Simulation summary

PBEsol gives Mn substituting for Au in Au [I4/mmm] (under +1.6% of biaxial strain in the (001) plane, 1 in 27) (remark: doubtful: the k-mesh, or the interpolation on it, may be too coarse) a density of states within about 0.4 eV of the Fermi energy of 0.551 states/eV per atom. r2SCAN predicts that rhombohedral platinum bismuth phosphide Pt4Bi5P3 [R3, rhombohedral] has a density of states within about 0.4 eV of the Fermi energy of 0.252 states/eV per atom and an energy relative to the composition-weighted average of PtP2 and PtBi2 in their Pa-3 forms of 160.6 meV/atom. LDA predicts that Zn substituting for Ag in AgAl6 [C2/m] (1 in 4) (remark: doubtful) has a density of states within about 0.4 eV of the Fermi energy of 0.376 states/eV per atom. optB86b-vdW predicts that orthorhombic Ir2Rh3NiAl6 intermetallic [Pmmm, orthorhombic] has a density of states within about 0.4 eV of the Fermi energy of 0.382 states/eV per atom. PBE predicts that Fe substituting for Ni (site 2 of 3) in tetragonal Ni3Ag3Sn2 intermetallic [P-4m2, tetragonal] (8.33% Fe doping) has a density of states within about 0.4 eV of the Fermi energy of 0.556 states/eV per atom, a spin polarization ratio near the Fermi energy of -7.61 %, a total magnetization of the cell of 2.458 μB and a highest spin moment of any atom of 2.379 μB. PBE gives α-iron a density of states within about 0.4 eV of the Fermi energy of 0.916 states/eV per atom and a highest spin moment of any atom of 2.299 μB. Experimentally, Fe (Im-3m) has an ordered moment of 2.2 μB (for Fe, polarized neutron diffraction). PBEsol gives trigonal C5GeSn6 [P3m1, trigonal] a density of states within about 0.4 eV of the Fermi energy of 0.159 states/eV per atom. optB88-vdW gives Se substituting for S (next to 2 Mo and 1 Ti) in orthorhombic titanium molybdenum rhenium sulfide TiMo2ReS8 [Pmm2, orthorhombic] (substituted fraction x = 1/16) a density of states within about 0.4 eV of the Fermi energy of 0.441 states/eV per atom. PBEsol predicts that B substituting for C in CNb2Sn MAX phase (substituted fraction x = 1/8) has a density of states within about 0.4 eV of the Fermi energy of 0.494 states/eV per atom. PBE predicts that tetragonal zirconium tantalum oxide ZrTaO4 [I4_1md, tetragonal] has a density of states within about 0.4 eV of the Fermi energy of 0.437 states/eV per atom. rev-vdW-DF2 gives a neutral native Se interstitial in trigonal NbSeTe [P3m1, trigonal] (36 atoms/cell) a density of states within about 0.4 eV of the Fermi energy of 0.594 states/eV per atom. PBE predicts that rhombohedral cobalt nickel silicide CoNiSi4 [R-3m, rhombohedral] has a density of states within about 0.4 eV of the Fermi energy of 0.185 states/eV per atom.